DFT results

Q: What does r2SCAN+rVV10 give for an unsupported 10-cation-layer Hf0.5Zr0.5O2 (101) slab cleaved from the tetragonal P42/nmc phase (indexed on a 3.6 × 3.6 × 5.2 Å cell, Hf and Zr in alternate planes, bare) (remark: not checked against measurements)?
A: The surface stress along the cell's 7.16 Å edge (positive if tensile) is 5.76 N/m, the surface stress perpendicular to the cell's 7.16 Å edge (positive if tensile) is 4.93 N/m and the magnitude of the shear surface stress along the cell's 7.16 Å edge is 0.01 N/m.